Simulation summary

MgZn2O3 (Cm); PBE; lattice parameter a 11.94 Å; lattice constant b 3.300 Å; c-axis lattice parameter 7.752 Å
ScCu3 (I4/mmm), (100) surface, 5.9 Å film; PBE; mean nearest-neighbour distance 2.644 Å; film thickness (nucleus to nucleus) 4.177 Å; shortest nearest-neighbor distance 2.595 Å
(010)-oriented lead chromate surface (No. 65), t_film = 10.1 Å; PBEsol; mean nearest-neighbour distance 1.945 Å; film thickness (nucleus to nucleus) 8.943 Å; shortest nearest-neighbor distance 1.828 Å
Ca3CdO4 (calcium cadmium oxide) (No. 123); PBEsol; atomic volume 13.4 A^3/atom
silica (No. 33), neutral copper at an interstitial site (Cu_i), simulation box of 24 atoms; HSEsol; calculated HOMO-LUMO gap 0.881 eV; total magnetization of the cell 1 μ_B; maximum local spin moment 0.195 μ_B
C3NTi4 (No. 221); GFN1-xTB (tight binding); Hill-averaged shear modulus GH 136.8 GPa; Young's modulus (Voigt–Reuss–Hill average) 350.2 GPa; highest Gamma-point phonon wavenumber of the calculated cell 537.5 cm⁻¹; TiN–TiC mixing energy (Fm-3m endmembers as reference) -44.51 meV atom⁻¹; Poisson's ratio (Hill) 0.281; longitudinal wave speed cL in a polycrystal 9.293 km/s
(010)-oriented barium pernitride surface (No. 15), t_film = 4.4 Å; PBEsol; γ_surf 0.71 J/m^2
ordered LiTa0.5Nb0.5O3 (No. 146), titanium atom occupying a tantalum lattice site (Ti_Ta), 1 of 4 replaced; PBE+U (remark: doubtful); total magnetization of the cell 0.000 μ_B; maximum local spin moment 0.001 μ_B